First-principles data

Crystal & Space group & Theory & Remark & Relative total energy (P6422 phase taken as zero) [meV per atom] \\
\hline
VSi2 & Fddd & rSCAN & doubtful: it includes the strain energy of another functional's geometry & 24.72 \\